DFT results

Sr2PdCu [R3m]; HSE; density of states within about 0.2 eV of the Fermi level: 0.595 states/eV per atom; mean Fermi velocity: 5.192 10⁵ m/s
scandium vanadate [Cmcm, No. 63]; MS0 (remark: doubtful); hole mass (harmonic mean over directions): 1.923 m_e
Sc4Se3STe2 [C2, No. 5]; GGA-PBEsol; volume: 25.4 Å³/atom
Na3GaI4 [I4/mmm]; GGA-PBEsol; formation energy: -1.17 eV/atom